Q: What does B3LYP-D4/C-PCM with 12 explicit outer waters give for aqueous [Au(C3H3N2)2]⁻ (linear, singlet, ligand bound by 2 ring N; ligand, in any protonation state: pyrazole)?
A: The mean length of the bonds between Au and the ligand's endocyclic N is 2.022 Å, the number of H-bonds donated by the solute to the outer waters is 0.00 and the no. of H-bonds accepted from outer H₂O is 3.